Calculated properties

amorphous Al0.67Y0.33O1.5 by r2SCAN+rVV10 (remark: a learned potential made the glass) → harmonic specific heat at 500 K 0.750 kJ/(kg K), harmonic specific heat at 600 K 0.783 kJ/(kg K)
amorphous Al76Si12Zr12 oxide by r2SCAN+rVV10 (remark: a learned potential made the glass) → harmonic specific heat at 100 K 0.212 kJ/(kg K), harmonic specific heat at 150 K 0.366 kJ/(kg K), harmonic specific heat at 200 K 0.501 kJ/(kg K), harmonic specific heat at 250 K 0.612 kJ/(kg K), harmonic specific heat at 300 K 0.699 kJ/(kg K), harmonic specific heat at 400 K 0.821 kJ/(kg K)
amorphous Hf0.74Ta0.18Ge0.08O2.09 by r2SCAN+rVV10 (remark: a learned potential made the glass) → harmonic specific heat at 500 K 0.335 kJ/(kg K), harmonic specific heat at 600 K 0.346 kJ/(kg K)
amorphous La0.71Zr0.29O1.645 by r2SCAN+rVV10 (remark: a learned potential made the glass) → harmonic specific heat at 500 K 0.405 kJ/(kg K), harmonic specific heat at 600 K 0.413 kJ/(kg K)
amorphous Sn0.6Mg0.24Ge0.16O1.76 by r2SCAN+rVV10 (remark: a learned potential made the glass) → harmonic specific heat at 500 K 0.521 kJ/(kg K), harmonic specific heat at 600 K 0.540 kJ/(kg K)
amorphous In0.7Ga0.3Ox by r2SCAN+rVV10 (remark: a learned potential made the glass) → harmonic specific heat at 500 K 0.450 kJ/(kg K), harmonic specific heat at 600 K 0.464 kJ/(kg K)
amorphous Nb59Ti18Ba13Si10 oxide by r2SCAN+rVV10 (remark: a learned potential made the glass) → harmonic specific heat at 100 K 0.207 kJ/(kg K), harmonic specific heat at 150 K 0.307 kJ/(kg K), harmonic specific heat at 200 K 0.385 kJ/(kg K), harmonic specific heat at 250 K 0.443 kJ/(kg K), harmonic specific heat at 300 K 0.488 kJ/(kg K), harmonic specific heat at 400 K 0.547 kJ/(kg K)
Ni0.74B0.26 glass by r2SCAN (remark: a learned potential made the glass) → harmonic specific heat at 100 K 0.224 kJ/(kg K), harmonic specific heat at 150 K 0.323 kJ/(kg K), harmonic specific heat at 200 K 0.387 kJ/(kg K), harmonic specific heat at 250 K 0.428 kJ/(kg K), harmonic specific heat at 300 K 0.455 kJ/(kg K), harmonic specific heat at 400 K 0.487 kJ/(kg K)
amorphous As0.24Sb0.07Se0.69 by r2SCAN+rVV10 (remark: a learned potential made the glass) → harmonic specific heat at 500 K 0.303 kJ/(kg K), harmonic specific heat at 600 K 0.304 kJ/(kg K)
amorphous Si0.48B0.18Zn0.18K0.16O1.49 by r2SCAN+rVV10 (remark: a learned potential made the glass; the cells have voids) → harmonic specific heat at 500 K 0.870 kJ/(kg K), harmonic specific heat at 600 K 0.921 kJ/(kg K)
amorphous Si87Ca13 oxide by r2SCAN+rVV10 (remark: a learned potential made the glass) → harmonic specific heat at 100 K 0.273 kJ/(kg K), harmonic specific heat at 150 K 0.422 kJ/(kg K), harmonic specific heat at 200 K 0.546 kJ/(kg K), harmonic specific heat at 250 K 0.648 kJ/(kg K), harmonic specific heat at 300 K 0.733 kJ/(kg K), harmonic specific heat at 400 K 0.864 kJ/(kg K)
amorphous silicon yttrium aluminum oxynitride (Y/(Si+Y+Al) = 0.09, Al/(Si+Y+Al) = 0.06, N/(N+O) = 0.37) by r2SCAN+rVV10 (remark: a learned potential made the glass) → harmonic specific heat at 100 K 0.209 kJ/(kg K), harmonic specific heat at 150 K 0.350 kJ/(kg K), harmonic specific heat at 200 K 0.473 kJ/(kg K), harmonic specific heat at 250 K 0.578 kJ/(kg K), harmonic specific heat at 300 K 0.666 kJ/(kg K), harmonic specific heat at 400 K 0.798 kJ/(kg K)
amorphous Sn0.44In0.29Zn0.17W0.1O1.785 by r2SCAN+rVV10 (remark: a learned potential made the glass) → harmonic specific heat at 500 K 0.433 kJ/(kg K), harmonic specific heat at 600 K 0.447 kJ/(kg K)
amorphous Si61Zr21Ge18 oxide by r2SCAN+rVV10 (remark: a learned potential made the glass) → harmonic specific heat at 500 K 0.751 kJ/(kg K), harmonic specific heat at 600 K 0.793 kJ/(kg K)
amorphous Co72B23Ta5 by r2SCAN (remark: a learned potential made the glass) → harmonic specific heat at 100 K 0.201 kJ/(kg K), harmonic specific heat at 150 K 0.285 kJ/(kg K), harmonic specific heat at 200 K 0.337 kJ/(kg K), harmonic specific heat at 250 K 0.371 kJ/(kg K), harmonic specific heat at 300 K 0.393 kJ/(kg K), harmonic specific heat at 400 K 0.420 kJ/(kg K)
amorphous Ta55Si45 oxide by r2SCAN+rVV10 (remark: a learned potential made the glass) → harmonic specific heat at 500 K 0.460 kJ/(kg K), harmonic specific heat at 600 K 0.483 kJ/(kg K)
Ni0.73Si0.27 glass by r2SCAN (remark: a learned potential made the glass; some cells are partly ordered) → harmonic specific heat at 500 K 0.474 kJ/(kg K), harmonic specific heat at 600 K 0.480 kJ/(kg K)
amorphous Si43La24Nb19Bi14 oxide by r2SCAN+rVV10 (remark: a learned potential made the glass) → harmonic specific heat at 500 K 0.502 kJ/(kg K), harmonic specific heat at 600 K 0.524 kJ/(kg K)
amorphous silicon aluminum calcium oxynitride (Al/(Si+Al+Ca) = 0.38, Ca/(Si+Al+Ca) = 0.21, N/(N+O) = 0.5) by r2SCAN+rVV10 (remark: a learned potential made the glass) → harmonic specific heat at 100 K 0.225 kJ/(kg K), harmonic specific heat at 150 K 0.384 kJ/(kg K), harmonic specific heat at 200 K 0.522 kJ/(kg K), harmonic specific heat at 250 K 0.636 kJ/(kg K), harmonic specific heat at 300 K 0.728 kJ/(kg K), harmonic specific heat at 400 K 0.860 kJ/(kg K)
amorphous Si0.66Al0.22Ca0.12O1.77 by r2SCAN+rVV10 (remark: a learned potential made the glass; the cells have voids) → harmonic specific heat at 100 K 0.271 kJ/(kg K), harmonic specific heat at 150 K 0.424 kJ/(kg K), harmonic specific heat at 200 K 0.552 kJ/(kg K), harmonic specific heat at 250 K 0.657 kJ/(kg K), harmonic specific heat at 300 K 0.744 kJ/(kg K), harmonic specific heat at 400 K 0.874 kJ/(kg K)
amorphous Mo72Ti16Ta12 by r2SCAN (remark: a learned potential made the glass; some cells are partly ordered) → harmonic specific heat at 500 K 0.248 kJ/(kg K), harmonic specific heat at 600 K 0.250 kJ/(kg K)
amorphous Sn0.24Ga0.22Te0.54 by r2SCAN+rVV10 (remark: a learned potential made the glass) → harmonic specific heat at 500 K 0.219 kJ/(kg K), harmonic specific heat at 600 K 0.220 kJ/(kg K)
amorphous Fe89Hf11 by r2SCAN (remark: a learned potential made the glass; some cells are partly ordered) → harmonic specific heat at 500 K 0.350 kJ/(kg K), harmonic specific heat at 600 K 0.353 kJ/(kg K)
Co0.62Ni0.05B0.33 glass by r2SCAN (remark: a learned potential made the glass) → harmonic specific heat at 100 K 0.216 kJ/(kg K), harmonic specific heat at 150 K 0.323 kJ/(kg K), harmonic specific heat at 200 K 0.394 kJ/(kg K), harmonic specific heat at 250 K 0.442 kJ/(kg K), harmonic specific heat at 300 K 0.475 kJ/(kg K), harmonic specific heat at 400 K 0.515 kJ/(kg K)
amorphous Sb38Ge20Te23Se19 by r2SCAN+rVV10 (remark: a learned potential made the glass) → harmonic specific heat at 100 K 0.186 kJ/(kg K), harmonic specific heat at 150 K 0.211 kJ/(kg K), harmonic specific heat at 200 K 0.221 kJ/(kg K), harmonic specific heat at 250 K 0.227 kJ/(kg K), harmonic specific heat at 300 K 0.230 kJ/(kg K), harmonic specific heat at 400 K 0.233 kJ/(kg K)
amorphous B0.67Ca0.33O1.335 by r2SCAN+rVV10 (remark: a learned potential made the glass) → harmonic specific heat at 500 K 1.06 kJ/(kg K), harmonic specific heat at 600 K 1.14 kJ/(kg K)
amorphous Sb0.37Te0.63 by r2SCAN+rVV10 (remark: a learned potential made the glass) → harmonic specific heat at 500 K 0.197 kJ/(kg K), harmonic specific heat at 600 K 0.198 kJ/(kg K)
amorphous Si0.75Zr0.25O2 by r2SCAN+rVV10 (remark: a learned potential made the glass) → harmonic specific heat at 500 K 0.796 kJ/(kg K), harmonic specific heat at 600 K 0.843 kJ/(kg K)
Co0.75Hf0.19Ga0.06 glass by r2SCAN (remark: a learned potential made the glass) → harmonic specific heat at 500 K 0.295 kJ/(kg K), harmonic specific heat at 600 K 0.297 kJ/(kg K)
amorphous Si0.7Zn0.3O1.7 by r2SCAN+rVV10 (remark: a learned potential made the glass) → harmonic specific heat at 100 K 0.262 kJ/(kg K), harmonic specific heat at 150 K 0.387 kJ/(kg K), harmonic specific heat at 200 K 0.489 kJ/(kg K), harmonic specific heat at 250 K 0.574 kJ/(kg K), harmonic specific heat at 300 K 0.644 kJ/(kg K), harmonic specific heat at 400 K 0.749 kJ/(kg K)
amorphous C-H-B-N (24 at.% H, 20 at.% B and 18 at.% N, balance C, density 3.118 g/cm³) by r2SCAN+rVV10 (remark: a learned potential made the glass; the glass is under strong stress) → harmonic specific heat at 500 K 1.36 kJ/(kg K), harmonic specific heat at 600 K 1.59 kJ/(kg K)
amorphous La0.64Mg0.29Si0.07O1.39 by r2SCAN+rVV10 (remark: a learned potential made the glass) → harmonic specific heat at 100 K 0.189 kJ/(kg K), harmonic specific heat at 150 K 0.273 kJ/(kg K), harmonic specific heat at 200 K 0.332 kJ/(kg K), harmonic specific heat at 250 K 0.372 kJ/(kg K), harmonic specific heat at 300 K 0.401 kJ/(kg K), harmonic specific heat at 400 K 0.435 kJ/(kg K)